{"formula": "H-free amorphous silicon oxycarbide with 9 at.% C (Si42C10O64 model)", "case": "reaction Si-O + HF → Si-F + H-O of one molecule with one Si-O bond, for one representative 1.6 Å Si–O bond, attacked Si coordinated by 3 O and 1 C, leaving O by 2 Si, Si–O–Si angle 131°", "xc": "r2SCAN+rVV10", "remark": "the glass is a bond-switching model", "zero-point correction to the energy of the molecule beside the bond before it reacts (relative to the free gas and the empty glass) [eV]": 0.07}
{"formula": "borophosphosilicate glass (Si28B6P4O75, B:P:Si = 3:2:14)", "case": "reaction P-O + H2 → P-H + H-O of one molecule with one P-O bond, attack on P with 4 O ligands, at one bond of length 1.58 Å selected for a low TS, leaving O attached to 1 P and 1 Si at 122° relative to the bond", "xc": "r2SCAN+rVV10", "remark": "the glass is a bond-switching model", "zero-point correction to the energy of the molecule beside the bond before it reacts (relative to the free gas and the empty glass) [eV]": 0.08}
{"formula": "amorphous Ta2O5", "case": "reaction Ta-O + H2O → Ta-OH + H-O of one molecule with one Ta-O bond, at one 1.81 Å bond picked as typical, with the attacked Ta bonded to 5 O, and the leaving O to 2 Ta at an angle of 141° to the bond", "xc": "r2SCAN+rVV10", "remark": "a learned potential made the glass; other bonds change too", "zero-point correction to the energy of the molecule beside the bond before it reacts (relative to the free gas and the empty glass) [eV]": 0.14}
{"formula": "porous organosilicate glass (SiCOH) with a CH3:Si ratio of 2:3 (Si27C18O45H54 model)", "case": "reaction Si-O + NH3 → Si-NH2 + H-O of one molecule with one Si-O bond, at one 1.63 Å bond selected for a low product energy, attacked Si coordinated by 3 O and 1 C, leaving O by 2 Si, Si–O–Si angle 138°", "xc": "r2SCAN+rVV10", "remark": "the glass is a bond-switching model", "zero-point correction to the energy of the molecule beside the bond before it reacts (relative to the free gas and the empty glass) [eV]": 0.04, "zero-point correction to the transition-state energy (relative to the free gas and the empty glass) [eV]": 0.06, "zero-point correction to the reaction energy (from the free gas and the empty glass) [eV]": 0.07}
{"formula": "Si22C22O33H66 supercell representing low-k OSG (SiCOH) with one terminal methyl per Si", "case": "reaction Si-CH3 + HF → Si-F + CH4 of one molecule with one Si-CH3 bond, attack on Si bonded to 3 O and 1 C, cleaving one typical 1.84 Å bond to C that carries 3 H and 1 Si, at 109°, 111° and 113° to that bond", "xc": "r2SCAN+rVV10", "remark": "the glass is a bond-switching model", "zero-point correction to the energy of the molecule beside the bond before it reacts (relative to the free gas and the empty glass) [eV]": 0.07, "zero-point correction to the transition-state energy (relative to the free gas and the empty glass) [eV]": -0.02, "zero-point correction to the reaction energy (from the free gas and the empty glass, with the by-product removed to the gas) [eV]": 0.04}
{"formula": "CH2-bridged OSG (SiCOH) with CH2 at 25% of the bridging sites (modeled as Si32C16O48H32)", "case": "reaction Si-C + NH3 → Si-NH2 + H-C of one molecule with one Si-C bond, attack on Si bonded to 3 O and 1 C, cleaving one 1.84 Å bond to C that carries 2 H and 2 Si, at 106°, 111° and 117° to that bond, site chosen for low product energy", "xc": "r2SCAN+rVV10", "remark": "the glass is a bond-switching model", "zero-point correction to the energy of the molecule beside the bond before it reacts (relative to the free gas and the empty glass) [eV]": 0.04, "zero-point correction to the transition-state energy (relative to the free gas and the empty glass) [eV]": -0.01, "zero-point correction to the reaction energy (from the free gas and the empty glass) [eV]": 0.07}
{"formula": "SiOCN glass (H atomic fraction 11%, model stoichiometry Si40O40N18C10H14)", "case": "reaction Si-O + HF → Si-F + H-O of one molecule with one Si-O bond, for one 1.63 Å bond taken as typical, with O (2-fold coordinated by Si, bond angle 126°) displaced from the attacked Si (coordinated to 2 O, 1 N and 1 C)", "xc": "r2SCAN+rVV10", "remark": "the glass is a bond-switching model", "zero-point correction to the energy of the molecule beside the bond before it reacts (relative to the free gas and the empty glass) [eV]": 0.07}
{"formula": "amorphous Si36N22C28H54 (SiCN:H, [H] = 39 at.%)", "case": "reaction Si-CH3 + HF → Si-F + CH4 of one molecule with one Si-CH3 bond, attack on Si bonded to 2 N and 2 C, cleaving one 1.85 Å bond to C that carries 3 H and 1 Si, at 108°, 110° and 114° to that bond, site chosen for low product energy", "xc": "r2SCAN+rVV10", "remark": "the glass is a bond-switching model", "zero-point correction to the energy of the molecule beside the bond before it reacts (relative to the free gas and the empty glass) [eV]": 0.07, "zero-point correction to the reaction energy (from the free gas and the empty glass, with the by-product removed to the gas) [eV]": 0.01}
{"formula": "glassy GeO2", "case": "reaction Ge-O + HF → Ge-F + H-O of one molecule with one Ge-O bond, at one 1.76 Å bond picked as typical, with the attacked Ge bonded to O at 1.74, O at 1.76, O at 1.76 and O at 1.77 Å, and the leaving O to 2 Ge at an angle of 126° to the bond", "xc": "r2SCAN+rVV10", "remark": "a learned potential made the glass", "zero-point correction to the energy of the molecule beside the bond before it reacts (relative to the free gas and the empty glass) [eV]": 0.08}
{"formula": "amorphous SiO_x network with stoichiometry x = 1.5 (represented by Si44O66)", "case": "reaction Si-O + H2O → Si-OH + H-O of one molecule with one Si-O bond, at a typical Si–O–Si linkage of 124°, breaking bond 1.64 Å, target Si bonded to 4 O, leaving O to 2 Si", "xc": "r2SCAN+rVV10", "remark": "the glass is a bond-switching model", "zero-point correction to the energy of the molecule beside the bond before it reacts (relative to the free gas and the empty glass) [eV]": 0.08, "zero-point correction to the reaction energy (from the free gas and the empty glass) [eV]": 0.12}
{"formula": "glassy SrTiO3", "case": "reaction Ti-O + H2O → Ti-OH + H-O of one molecule with one Ti-O bond, one typical site, d(Ti–O) = 1.78 Å, ∠Ti–O–X = 99°, 108° and 133° to this bond, attacked Ti coordination 4 O, leaving O coordination 1 Ti + 3 Sr", "xc": "r2SCAN+rVV10", "remark": "a learned potential made the glass; other bonds change too", "zero-point correction to the energy of the molecule beside the bond before it reacts (relative to the free gas and the empty glass) [eV]": 0.10}
{"formula": "densified glassy SiO2", "case": "reaction Si-O + HF → Si-F + H-O of one molecule with one Si-O bond, breaking one 1.65 Å bond, chosen for its low saddle-point energy, between an attacked Si with 4 O ligands and a leaving O linking 2 Si at an angle of 124°", "xc": "r2SCAN+rVV10", "remark": "the glass is a bond-switching model", "zero-point correction to the energy of the molecule beside the bond before it reacts (relative to the free gas and the empty glass) [eV]": 0.07, "zero-point correction to the transition-state energy (relative to the free gas and the empty glass) [eV]": 0.00, "zero-point correction to the reaction energy (from the free gas and the empty glass) [eV]": 0.11}
{"formula": "glassy As2Se3", "case": "reaction As-Se + H2O → As-OH + H-Se of one molecule with one As-Se bond, at a typical As–Se–As linkage of 88°, breaking bond 2.5 Å, target As bonded to 3 Se, leaving Se to 2 As", "xc": "r2SCAN+rVV10", "remark": "a learned potential made the glass", "zero-point correction to the energy of the molecule beside the bond before it reacts (relative to the free gas and the empty glass) [eV]": 0.06}
{"formula": "glassy Si2N2O", "case": "reaction Si-O + H2 → Si-H + H-O of one molecule with one Si-O bond, for one representative 1.64 Å Si–O bond, attacked Si coordinated by 1 O and 3 N, leaving O by 2 Si, Si–O–Si angle 157°", "xc": "r2SCAN+rVV10", "remark": "a learned potential made the glass", "zero-point correction to the energy of the molecule beside the bond before it reacts (relative to the free gas and the empty glass) [eV]": 0.12, "zero-point correction to the transition-state energy (relative to the free gas and the empty glass) [eV]": 0.12, "zero-point correction to the reaction energy (from the free gas and the empty glass) [eV]": 0.25}
{"formula": "a-SiC:H with 42 at.% H (modeled as Si40C44H60)", "case": "reaction Si-CH3 + H2 → Si-H + CH4 of one molecule with one Si-CH3 bond, attack at Si in 4-fold C coordination, breaking a typical 1.86 Å bond to C, which has 3 H and 1 Si nearest neighbors and bond angles of 107°, 113° and 114° with that bond", "xc": "r2SCAN+rVV10", "remark": "the glass is a bond-switching model", "zero-point correction to the energy of the molecule beside the bond before it reacts (relative to the free gas and the empty glass) [eV]": 0.08, "zero-point correction to the reaction energy (from the free gas and the empty glass, with the by-product removed to the gas) [eV]": 0.17}
{"formula": "glassy GeS2", "case": "reaction S-S + HF → S-F + H-S of one molecule with one S-S bond, at one 2.05 Å bond picked for a low transition state and as typical, with the attacked S bonded to 1 S and 1 Ge, and the leaving S to 1 S and 1 Ge at an angle of 100° to the bond", "xc": "r2SCAN+rVV10", "remark": "a learned potential made the glass", "zero-point correction to the energy of the molecule beside the bond before it reacts (relative to the free gas and the empty glass) [eV]": 0.05, "zero-point correction to the reaction energy (from the free gas and the empty glass) [eV]": 0.01}